DFT results

At the transition-state theory on rev-vdW-DF2//r2SCAN+rVV10 level, the reaction Ru(acac)3 → Ru(acac)2* + acac* (Ru(acac)3 = tris(acetylacetonato)ruthenium) on a-HfO₂ slab with 6.7 surface OH per nm² (2.39 nm² cell, gas at 10 Pa) (remark: this method missed its lab check on sticking probabilities; a higher saddle may lie on the way; a lower path may exist; one patch of a glass that a learned potential made; the product can fall back, so it assumes a further step that takes 1 s; the saddle covers only part of the step; with estimated vibrations) shows a log10(r_net / s⁻¹) per site at 150 °C, competing reactions neglected of -13.6, a log10(r_net / s⁻¹) per site at 250 °C, competing reactions neglected of -13.6, a log10(r_net / s⁻¹) per site at 350 °C, competing reactions neglected of -14.2 and a log10(r_net / s⁻¹) per site at 450 °C, competing reactions neglected of -14.6. According to transition-state theory on r2SCAN+rVV10, the reaction Ru(EtCp)2 → C14H17Ru* + H* (by C-H scission, on the surface's metal atoms; Ru(EtCp)2 = bis(ethylcyclopentadienyl)ruthenium) at a full inhibitor layer of butylsilane (bound by SiH3(nBu) → SiC4H11* + ½ H2; 5.6 per nm²) on bare TiN(100) surface (1.78 nm² cell, gas at 10 Pa) (remark: not checked against measurements; a structure isn't fully relaxed; from a constrained structure, not a true saddle; the final products' energy is unknown; the inhibitors move aside, over an unknown barrier; with estimated vibrations) has a log10(r_net / s⁻¹) per site at 150 °C, competing reactions neglected of -73.5, a log10(r_net / s⁻¹) per site at 250 °C, competing reactions neglected of -59.6 and a log10(r_net / s⁻¹) per site at 350 °C, competing reactions neglected of -50.2. According to transition-state theory on rev-vdW-DF2//r2SCAN+rVV10, the reaction MoO2Cl* + H2 → MoHO2* + HCl on wurtzite CoO(0001) with 5.7 bridging OH per nm² (a model of cobalt's native oxide), carrying the product of MoO2Cl2 → MoO2Cl* + Cl* (1.40 nm² cell, gas at 10 Pa) (remark: not checked against measurements; this method nearly closes the oxide's gap) has a log10(r_net / s⁻¹) per site at 150 °C, competing reactions neglected of -12.3, a log10(r_net / s⁻¹) per site at 250 °C, competing reactions neglected of -9.5, a log10(r_net / s⁻¹) per site at 350 °C, competing reactions neglected of -7.6 and a log10(r_net / s⁻¹) per site at 450 °C, competing reactions neglected of -6.2. At the transition-state theory on rev-vdW-DF2//r2SCAN+rVV10 level, the reaction MoCl5 → MoCl4* + Cl* at a full inhibitor layer of acetone (bound by acetone → C3H5O* + ½ H2; 4.7 per nm²) on clean (110) facet of W (1.48 nm² cell, gas at 10 Pa) (remark: not checked against measurements; a product has no bond to the surface, and might desorb; an unconfirmed saddle; each molecule is taken to wait as the bound ion; the adsorbed precursor is ionized, so this holds only at about one per cell; the inhibitors move aside, over an unknown barrier; the product can fall back, so it assumes a further step that takes 1 s; with estimated vibrations) shows a log10(r_net / s⁻¹) per site at 250 °C, competing reactions neglected of -4.3, a log10(r_net / s⁻¹) per site at 400 °C, competing reactions neglected of -5.8 and a log10(r_net / s⁻¹) per site at 550 °C, competing reactions neglected of -7.3.